Calculated properties

Formula, Space group, Case, Functional, Remark, Result
(010)-oriented ZnCdMg₂Se₄ surface, #8, 4.2 Å film, r2SCAN, -, valence band maximum below the vacuum level 6.42 eV
SbSe2, C2/m, "sheet, 2 layers", LDA+SOC, -, valence band maximum below the vacuum level 5.06 eV
Zn₃Cd₃S₄Se₂, #5, -, PBEsol, without LO-TO splitting, highest Γ-point phonon frequency 303 cm-1
(101̄0)-oriented RuLaMg surface, #189, 12.5 Å film, PBEsol, -, density of states within about 0.2 eV of the Fermi energy 0.524 states/eV per atom